Computed values

## PbHfN₂ (Ima2)
GGA-PBE results
remark: doubtful: it includes the strain energy of another functional's geometry
ΔEf: -0.81 eV atom⁻¹

## LiCdB₂ (P3̄m1), 2/2 SL
PET-OMat-S (machine-learned potential) results
ΔEf: 0.20 eV atom⁻¹

## ordered AgGa₀.₅Al₀.₅S₂ (I4̄)
PBE+D3(BJ) results
remark: doubtful: it includes the strain energy of another functional's geometry
ΔEf: -0.69 eV atom⁻¹

## ordered ZrSnS₂Se₀.₅Te₁.₅ (Pm), 2/2 SL
r²SCAN results
remark: doubtful: it includes the strain energy of another functional's geometry
ΔEf: -0.87 eV atom⁻¹

## Ga3As2Sb (I-4m2)
MACE-MPA-0 (machine-learned potential) results
ΔEf: -0.27 eV atom⁻¹

## Li₃PSe₂S₂ (P4̄2m), 2/2 SL
GGA-PBE results
ΔEf: -0.85 eV atom⁻¹

## WSSe, sheet
PET-OMat-S (machine-learned potential) results
remark: doubtful: it includes the strain energy of another functional's geometry
ΔEf: -0.68 eV atom⁻¹

## Li6O2BrCl (P4/mmm), 2 + 2 superlattice
LDA results
remark: doubtful: it includes the strain energy of another functional's geometry
ΔEf: -2.01 eV atom⁻¹

## Zr₂SO (P6̄m2)
GGA-PBEsol results
ΔEf: -2.06 eV atom⁻¹

## ordered TiMo₀.₅W₀.₅C (P3m1), 2/2 SL
MACE-MPA-0 (machine-learned potential) results
ΔEf: -0.50 eV atom⁻¹

## VCoCuAl (P4mm)
GGA-PBE results
ΔEf: -0.21 eV atom⁻¹

## ordered MnSb₀.₅As₀.₅ (P6̄m2), 1/1 SL
MACE-MPA-0 (machine-learned potential) results
ΔEf: -0.16 eV atom⁻¹